r2SCAN run on trigonal barium platinum antimonide BaPt3Sb2 (P-3m1) finished: ΔH_f = -0.7 eV atom⁻¹